We ran PBEsol+DMFT on tetragonal Hf₄Fe (space group I4/m, #87) (external pressure of 6 GPa) and found that its largest persistent d-electron local moment in the paramagnet is 0.347 Bohr magnetons, its largest instantaneous d-electron local moment is 1.687 Bohr magnetons and its mass enhancement m*/m is 1.167. When monoclinic H₄SnP₂F₂ (space group C2/m, #12) ((001) biaxial strain, ε∥ = -3%, ε⊥ = 0) is calculated with r²SCAN+D3(BJ) (remark: without LO-TO splitting), the maximum zone-center phonon frequency (no LO-TO splitting) is 2506 cm^-1.